{"compound": "rock-salt SnAs", "system": "(001) face, 8.6 Å film", "method": "PBEsol", "remark": "doubtful", "density of states within about 0.2 eV of the Fermi level [states/eV per atom]": 0.650}
{"compound": "Co1 Cu3", "space_group": "Pm-3m, No. 221", "system": "(111) face, 4.1 Å film", "method": "PW91", "density of states within about 0.2 eV of the Fermi level [states/eV per atom]": 1.113, "spin polarisation near the Fermi level [%]": -70.38, "largest spin moment on one atom [μB]": 1.583}
{"compound": "hcp Pd", "system": "(0001) face, 13.7 Å film", "method": "PBEsol", "density of states within about 0.2 eV of the Fermi level [states/eV per atom]": 2.292}
{"compound": "Se8 Ti1 W1 Zr2", "space_group": "C2/m, No. 12", "system": "2D slab, 1 layer", "method": "rev-vdW-DF2", "remark": "doubtful", "density of states within about 0.2 eV of the Fermi level [states/eV per atom]": 0.506}
{"compound": "MoSi2", "system": "(100) film, about 8 Å thick, with W for the outermost Mo", "method": "r2SCAN", "density of states within about 0.2 eV of the Fermi level [states/eV per atom]": 0.539}
{"compound": "K", "space_group": "Im-3m", "system": "(110) surface, 3.7 Å film", "method": "vdW-DF2", "density of states within about 0.2 eV of the Fermi level [states/eV per atom]": 0.656}
{"compound": "GaAl", "space_group": "R-3m", "method": "PBE", "density of states within about 0.2 eV of the Fermi level [states/eV per atom]": 0.408, "mean Fermi velocity [10⁵ m/s]": 14.17}
{"compound": "Nb1 W2", "space_group": "Fmmm, No. 69", "system": "(010) face, 4.5 Å film", "method": "LDA", "density of states within about 0.2 eV of the Fermi level [states/eV per atom]": 1.079}
{"compound": "Ni1 Ru3", "space_group": "Cmc2_1, No. 36", "system": "(110) face, 4.5 Å film", "method": "LDA", "density of states within about 0.2 eV of the Fermi level [states/eV per atom]": 1.626}
{"compound": "ordered NiGe0.5Si0.5", "space_group": "Pmn2_1, No. 31", "system": "(100) face, 8.5 Å film", "method": "AM05", "density of states within about 0.2 eV of the Fermi level [states/eV per atom]": 0.482}
{"compound": "HfZr2N3", "space_group": "P-3m1", "method": "PBE", "density of states within about 0.2 eV of the Fermi level [states/eV per atom]": 0.314}
{"compound": "rock-salt InN", "space_group": "Fm-3m, No. 225", "system": "(110) face, 8.2 Å film", "method": "PBE", "density of states within about 0.2 eV of the Fermi level [states/eV per atom]": 0.273}